First-principles data

## LaAlO3/CaTiO3, pseudomorphic on LSAT(001)
a dielectric-dependent hybrid + SOC results
valence-band offset (LaAlO3 minus CaTiO3): -0.091 eV
calculated band gap Eg of LaAlO3: 5.449 eV
calculated band gap Eg of CaTiO3: 3.886 eV

## SrZr0.25Sn0.75O3/BaTiO3 on BaTiO3(001)
a dielectric-dependent hybrid + SOC results
valence-band offset (SrZr0.25Sn0.75O3 minus BaTiO3): -0.991 eV
calculated band gap Eg of SrZr0.25Sn0.75O3: 5.575 eV
calculated band gap Eg of BaTiO3: 3.187 eV

## GaAs0.4375P0.375Sb0.1875/Ge on GaAs(110)
HSE06 + SOC results
valence-band offset (GaAs0.4375P0.375Sb0.1875 minus Ge): -0.467 eV
calculated band gap Eg of GaAs0.4375P0.375Sb0.1875: 1.389 eV
calculated band gap Eg of Ge: 0.711 eV

## Al0.4375Ga0.5625As/Zn0.8125Cd0.125Mg0.0625S0.125Se0.875 on Ge(110)
HSE06 + SOC results
valence-band offset (Al0.4375Ga0.5625As minus Zn0.8125Cd0.125Mg0.0625S0.125Se0.875): 0.824 eV
calculated band gap Eg of Al0.4375Ga0.5625As: 1.923 eV
calculated band gap Eg of Zn0.8125Cd0.125Mg0.0625S0.125Se0.875: 2.280 eV

## SrTiO3/La0.5Y0.5Al0.25Sc0.75O3, pseudomorphic on La0.5Y0.5Al0.25Sc0.75O3(001)
a dielectric-dependent hybrid + SOC results
valence-band offset (SrTiO3 minus La0.5Y0.5Al0.25Sc0.75O3): 0.265 eV
calculated band gap Eg of SrTiO3: 3.431 eV
calculated band gap Eg of La0.5Y0.5Al0.25Sc0.75O3: 6.431 eV

## Ga0.0625Al0.9375N/Ga0.625Al0.375N, pseudomorphic on Ga0.625Al0.375N(0001)
HSE06 + SOC results
remark: this method failed a lab check: barrier for holes
valence-band offset (Ga0.0625Al0.9375N minus Ga0.625Al0.375N): -0.290 eV

## CdTe0.0625S0.9375/AlSb0.625P0.375, pseudomorphic on InP(110)
HSE06 + SOC results
valence-band offset (CdTe0.0625S0.9375 minus AlSb0.625P0.375): -1.268 eV
calculated band gap Eg of CdTe0.0625S0.9375: 1.797 eV
calculated band gap Eg of AlSb0.625P0.375: 1.375 eV

## SrHfO3/Y0.5Bi0.5Sc0.25In0.75O3 on PbHf0.75Ti0.25O3(001)
a dielectric-dependent hybrid + SOC results
valence-band offset (SrHfO3 minus Y0.5Bi0.5Sc0.25In0.75O3): -1.287 eV
calculated band gap Eg of SrHfO3: 6.412 eV
calculated band gap Eg of Y0.5Bi0.5Sc0.25In0.75O3: 4.150 eV

## Y0.5La0.5ScO3/Ag0.5K0.5TaO3, pseudomorphic on SrTiO3(001)
a dielectric-dependent hybrid + SOC results
valence-band offset (Y0.5La0.5ScO3 minus Ag0.5K0.5TaO3): -0.331 eV
calculated band gap Eg of Y0.5La0.5ScO3: 6.366 eV
calculated band gap Eg of Ag0.5K0.5TaO3: 3.496 eV

## K0.5Ag0.5Ta0.75Sb0.25O3/La0.5Bi0.5Ga0.75Sc0.25O3, pseudomorphic on SrTiO3(001)
a dielectric-dependent hybrid + SOC results
valence-band offset (K0.5Ag0.5Ta0.75Sb0.25O3 minus La0.5Bi0.5Ga0.75Sc0.25O3): -0.672 eV
calculated band gap Eg of K0.5Ag0.5Ta0.75Sb0.25O3: 3.813 eV
calculated band gap Eg of La0.5Bi0.5Ga0.75Sc0.25O3: 3.938 eV

## Ga0.375Al0.625N/Ga0.9375Al0.0625N, pseudomorphic on GaN(0001)
HSE06 + SOC results
remark: this method failed a lab check: barrier for holes
valence-band offset (Ga0.375Al0.625N minus Ga0.9375Al0.0625N): -0.304 eV

## Ge/Al0.8125Ga0.1875P0.875Sb0.125, pseudomorphic on Ge(110)
HSE06 + SOC results
valence-band offset (Ge minus Al0.8125Ga0.1875P0.875Sb0.125): 1.121 eV
calculated band gap Eg of Ge: 0.716 eV
calculated band gap Eg of Al0.8125Ga0.1875P0.875Sb0.125: 1.701 eV